DFT results

- neutral 180° domain wall in monolayer NbOCl2 of the NbOI2 type, at +4% strain along the metal-oxygen chain axis with the other axis held, started between two pairs of chains, two walls per 2 cells: GGA-PBEsol (remark: not checked against measurements; the wall may be at a saddle, and functionals differ widely) wall energy (negative if stripes are preferred) 0.92 meV/Å, peak polar displacement between the walls as a share of the uniform layer's 1
- an uncharged 180° domain wall in an SnS-type monolayer of Pb2SSe (Pb and S above, Pb and Se below), started between two rows, two walls per 10 cells: r2SCAN+rVV10 (remark: not checked against measurements; the walls overlap; the wall may be at a saddle, and functionals differ widely) wall energy (negative if stripes are preferred) 2.89 meV/Å, peak polar displacement between the walls as a share of the uniform layer's 0.87
- an uncharged 180° domain wall in an SnS-type monolayer of Ge2SSe (Ge and S above, Ge and Se below), started on a row with an upper metal, two walls per 10 cells: r2SCAN+rVV10 (remark: not checked against measurements; the wall may be at a saddle, and functionals differ widely) wall energy (negative if stripes are preferred) 216.30 meV/Å, wall width (from the steepest gradient between rows) 4.6 Å, peak polar displacement between the walls as a share of the uniform layer's 1.1